Simulation summary

Ag3Pd3Sn2 (R3m), sheared by +4.5% between the [0001] and [1-100] axes by MACE-MPA-0 (machine-learned potential) => strain energy per atom 1.915 meV atom⁻¹, τ_shear 0.774 GPa
Al3Mg2Rh (R-3m) by DFT (PBEsol) => minimum optical phonon frequency ω_min at the Γ point (imaginary modes negative) 97.04 cm^-1
WMo3Se3Te5 (P3m1), -3% biaxial strain in the (0001) plane by HSE03 => computed smallest direct gap 1.288 eV
Bi3SSbTe5 (R3m) by rev-vdW-DF2 => average electron effective mass 0.13 m_e
AgBr7K2 (I4/mmm) by WC (remark: doubtful: it includes the strain energy of another functional's geometry) => formation energy per atom -0.88 eV per atom
AsCo2 (I4/mmm) by DFT (PBEsol) => Debye temperature from elastic constants 461.6 K
FeHfO6Sr2 (Fm-3m) by HSE12 => magnetic moment per atom 0.20 μB per atom
GaNb6Sn (Pm-3), lattice fixed to that of Nb6AlGa by DFT (r2SCAN) => mean nearest-neighbour (NN) spacing 2.602 Å, ⟨d⟩ from the Sn site to its 12 NNs 2.907 Å